First-principles data

SiH₂(CH₃)₂ adsorbate on Ni(111) | optB88-vdW//rev-vdW-DF2 (remark: the same calculation in rev-vdW-DF2 missed its lab check; some starts fell apart, so it may be short-lived) | adsorption energy, with more negative values meaning stronger binding: -0.41 eV | formation energy taking CH₄(g), SiH₄(g) and H₂(g) as reference states: 0.06 eV
NH₃* on NiSi(010) (Ni/Si termination, cell with b < a < c) | r2SCAN+rVV10//rev-vdW-DF2 (remark: the same calculation in rev-vdW-DF2 missed its lab check) | adsorption energy, with more negative values meaning stronger binding: -1.31 eV
EtOH adsorbed on AlN(0001), with NH2 on three in four of the top Al atoms and NH3 on the rest, molecular adsorption, coverage 1.00 nm⁻² | r2SCAN+rVV10 (remark: not checked against measurements; the slab has an unscreened polarization field) | Ead (negative values indicate attraction to the surface): -0.48 eV
H₂S adsorbed on H-terminated Si(110), with one H on each top Si atom, molecular adsorption, coverage 0.80 nm⁻² | ωB97M-V//r2SCAN+rVV10 (remark: not checked against measurements) | Ead (negative values indicate attraction to the surface): -0.17 eV
BuOH adsorbed on α-cristobalite SiO2(101) with 4.9 single silanols per nm², molecular adsorption, coverage 0.61 nm⁻² | HSE06-D3//r2SCAN+rVV10 (remark: the same calculation in r2SCAN+rVV10 missed its lab check) | Ead (negative values indicate attraction to the surface): -0.99 eV
AlMe3 adsorbed on hydroxylated anatase TiO2(001), with 4.7 terminal OH per nm², coverage 0.78 per nm², intact | RPA@PBEsol//r2SCAN+rVV10 (remark: not checked against measurements; the real surface's reconstruction is left out; counts from the monomer, though the vapour can be largely dimers; at best metastable, as a reacted form is lower in r2SCAN+rVV10) | Ead (negative values indicate attraction to the surface): -1.18 eV
C₂H₂ adsorbed on the clean Ru(0001) surface, molecular adsorption, coverage 0.99 nm⁻² | rev-vdW-DF2 (remark: the same calculation in r2SCAN+rVV10 missed its lab check) | Ead (negative values indicate attraction to the surface): -3.21 eV
SiF₄/t-WSi₂(112) (Si-terminated) | r2SCAN+rVV10//rev-vdW-DF2 (remark: the same calculation in rev-vdW-DF2 missed its lab check) | adsorption energy, with more negative values meaning stronger binding: -0.26 eV | formation energy taking HF(g), SiH₄(g) and H₂(g) as reference states: -5.80 eV
1,2,4-triazole adsorbed on 4H-SiC(0001), with one OH on each top Si atom, coverage 1.02 per nm², intact | rev-vdW-DF2//r2SCAN+rVV10 (remark: not checked against measurements; an idealized termination) | Ead (negative values indicate attraction to the surface): -0.54 eV
HF adsorbed on GaN(10-10), with one NH2 on each top Ga and one H on each top N, coverage 1.01 per nm², intact | rev-vdW-DF2//r2SCAN+rVV10 (remark: not checked against measurements; at best metastable, as a reacted form is lower in r2SCAN+rVV10) | Ead (negative values indicate attraction to the surface): -0.56 eV
Rh(CH2CHCH2)(CO)2 adsorbed on Rh(111) | rev-vdW-DF2 (remark: this method missed its lab check) | adsorption energy, with more negative values meaning stronger binding: -3.27 eV | E_f (vs. Rh(s), CH₄(g), H₂O(g), H₂(g)): 4.41 eV
HNMe2 adsorbed on bare Ge(100), with buckled dimers (p(2×2)), molecular adsorption, coverage 0.78 nm⁻² | RPA+rSE@PBEsol//r2SCAN+rVV10 (remark: this method missed its lab check) | Ead (negative values indicate attraction to the surface): -1.57 eV
HNMe2 adsorbed on chlorinated monoclinic HfO2(-111), with 2.3 terminal Cl and 6.9 bridging Cl per nm², coverage 0.76 per nm², intact | ωB97M-V//r2SCAN+rVV10 (remark: not checked against measurements) | Ead (negative values indicate attraction to the surface): -0.60 eV
BMe3 adsorbed on bare C54-TiSi2(001), coverage 0.64 per nm², intact | r2SCAN+rVV10 (remark: not checked against measurements; the thin slab distorts; the surface is metastable, as it has a lower form; a bond of the surface opens) | Ead (negative values indicate attraction to the surface): -1.05 eV
Hf(NMe2)4 adsorbed on bare wurtzite ZnO(10-10), molecular adsorption, coverage 0.54 nm⁻² | HSE06-D3//r2SCAN+rVV10 (remark: not checked against measurements) | Ead (negative values indicate attraction to the surface): -3.86 eV
Zn(iPr)2 adsorbed on bare Cu(111), molecular adsorption, coverage 0.67 nm⁻² | rev-vdW-DF2 (remark: the same calculation in r2SCAN+rVV10 missed its lab check; at best metastable, as a reacted form is lower in r2SCAN+rVV10) | Ead (negative values indicate attraction to the surface): -1.05 eV